DFT results

When PtNiSi in I-4m2 is calculated with SevenNet-0 (machine-learned potential), the speed of sound (longitudinal, polycrystalline) is 4.485 km/s, the polycrystalline transverse sound velocity is 1.586 km/s and the elastic-constant Debye temperature T_D is 221.4 K. When In2Ga4P2SbAs3 in P1 is calculated with PET-OMAD-S (machine-learned potential), the speed of sound (longitudinal, polycrystalline) is 4.450 km/s, the polycrystalline transverse sound velocity is 2.471 km/s and the elastic-constant Debye temperature T_D is 282.4 K. When Y4NiPt3Sb4 in P-43m is calculated with r2SCAN+rVV10, the speed of sound (longitudinal, polycrystalline) is 4.511 km/s, the polycrystalline transverse sound velocity is 2.496 km/s and the elastic-constant Debye temperature T_D is 291.5 K. We ran PET-MAD-S 1.6 (machine-learned potential) on In2GaAl3P6 in P31m and found that its speed of sound (longitudinal, polycrystalline) is 6.048 km/s, its polycrystalline transverse sound velocity is 3.397 km/s and its elastic-constant Debye temperature T_D is 401.1 K.